Compound	System	Theory	Remark	Log10 of the uptake rate on Cu(111) over that on SiO2 (150 °C)	Log10 of the uptake rate on Cu(111) over that on SiO2 (250 °C)	Log10 of the uptake rate on Cu(111) over that on SiO2 (350 °C)
Cu(111) (clean) vs. a-SiO2 (4.1 OH nm⁻²)	initial uptake of (cyclopentadienyl)tris(dimethylamido)hafnium after the inhibitor hexafluoroacetylacetone (enol) (100 Pa; a layer with a one-molecule gap in each cell wherever it stays), precursor at 10 Pa	transition-state theory on optB88-vdW//r²SCAN+rVV10 (no better than guessing on published processes)	r2SCAN+rVV10 missed its lab check on sticking probabilities; first steps on ideal surfaces, not a film's selectivity; one patch of a glass that a learned potential made; the slab has a lower form; this approach missed its lab check on selectivity; uptake on Cu(111) may be too high	0.0	-0.8	-1.6